First-principles data

crystal & space group & functional & result & experiment \\
\hline
LaOSe & Cmce, orthorhombic & HSE06+D3 & calculated minimum vertical gap between the valence and conduction bands 2.33 eV; crystal density 6.47 g/cm3; E_compound − E_competing phases 8 meV per atom & - \\
La2SeS2 & Pnma, orthorhombic & HSE06 & calculated minimum vertical gap between the valence and conduction bands 1.47 eV; crystal density 5.36 g/cm3 & - \\
RbLiF2 & I-42d, tetragonal & HSE06 & calculated minimum vertical gap between the valence and conduction bands 8.68 eV & - \\
CrVO3 & R32 & r²SCAN+U & calculated minimum vertical gap between the valence and conduction bands 1.31 eV & - \\
K3NbSe4 & Cmc21, orthorhombic & PBE & calculated minimum vertical gap between the valence and conduction bands 1.80 eV & - \\
FrCsSe2 & P63/mmc & HSE06 & calculated minimum vertical gap between the valence and conduction bands 2.09 eV & - \\
LuAgS2 & R-3m & HSEsol & calculated minimum vertical gap between the valence and conduction bands 3.33 eV; crystal density 7.15 g/cm3; E_compound − E_competing phases 32 meV per atom & - \\
CaZnH4 & Cmcm, orthorhombic & HSE06 & calculated minimum vertical gap between the valence and conduction bands 4.54 eV & - \\
SrLuCuTe3 & Pnma, orthorhombic & HSE06 & calculated minimum vertical gap between the valence and conduction bands 1.33 eV; crystal density 6.69 g/cm3; E_compound − E_competing phases -15 meV per atom & - \\
RaSrI3 & Cmc21, orthorhombic & HSE06 & calculated minimum vertical gap between the valence and conduction bands 0.98 eV & - \\
LaLu2O4Cl & Cmcm, orthorhombic & PBE & calculated minimum vertical gap between the valence and conduction bands 3.73 eV & - \\
Bi2InGaO6 & Pm & HSE06 & calculated minimum vertical gap between the valence and conduction bands 3.99 eV & - \\
ZrBrCl & P21/m, monoclinic & HSE06 & calculated minimum vertical gap between the valence and conduction bands 0.86 eV & - \\
CuMg2AlSe4 & Pmn21 & HSE06 & calculated minimum vertical gap between the valence and conduction bands 2.83 eV & - \\
Ge9As2Te9 & Cm, monoclinic & PBEsol & calculated minimum vertical gap between the valence and conduction bands 0.16 eV & - \\
AgIn3Sb2Te2 & Cm, monoclinic & HSE06 & calculated minimum vertical gap between the valence and conduction bands 0.17 eV & - \\
Li3CaMg2Bi3 & Imm2, orthorhombic & HSE06 & calculated minimum vertical gap between the valence and conduction bands 1.28 eV; crystal density 4.89 g/cm3 & - \\
Tl2HgO2 & C2/m & HSE06 & calculated minimum vertical gap between the valence and conduction bands 2.39 eV & - \\
Mg2VReO6 & R3, rhombohedral & r2SCAN & calculated minimum vertical gap between the valence and conduction bands 0.25 eV & - \\
Be3P2 & P42/nmc, tetragonal & HSEsol & calculated minimum vertical gap between the valence and conduction bands 1.28 eV; crystal density 2.28 g/cm3; E_compound − E_competing phases -87 meV per atom & Be3P2 (Mn2O3 type, Ia-3): density 2.234 g/cm³ \\
Cs2BiGaI6 & Fm-3m, cubic & HSE06 & calculated minimum vertical gap between the valence and conduction bands 0.91 eV & - \\
Na2(NH3)H2 & Cm, monoclinic & HSE06 & calculated minimum vertical gap between the valence and conduction bands 4.82 eV & - \\
Nb2O5 & C2/m, monoclinic & r²SCAN+rVV10 & calculated minimum vertical gap between the valence and conduction bands 3.13 eV & Nb2O5 (orthorhombic, Pbam): band gap 3.5 eV \\
BiTeF & P63mc & HSE06 & calculated minimum vertical gap between the valence and conduction bands 1.92 eV & - \\